[r²SCAN+rVV10 shifted to the HSE06 gap] Cs2SmYS4 (P2/m): refractive index at 589 nm normal to the ab plane = 2.23, refractive index along the b axis at 589 nm = 2.30, index of refraction along a at a wavelength of 589 nm = 2.30
[r²SCAN+U] NiIr2O6 (P321): G = 115 GPa, elastic modulus (E) = 297 GPa, transverse contraction ratio = 0.29, volumetric mass density = 9.86 g/cm³, bulk modulus under hydrostatic loading = 237 GPa, A^U = 0.85